{"compound": "tetragonal Yb2Eu2Bi2O", "space_group": "I4/mmm", "system": "+4.5% (001) biaxial strain", "method": "rMS-RPBEl", "remark": "4f moments left out", "spin polarization near E_F [%]": 98.74, "largest local magnetic moment (spin contribution) [Bohr magnetons]": 6.647}
{"compound": "NiIn4Ag", "space_group": "P4/mmm", "method": "DFT-PBEsol", "N(E) within ~0.2 eV of E_F [states/eV per atom]": 0.418}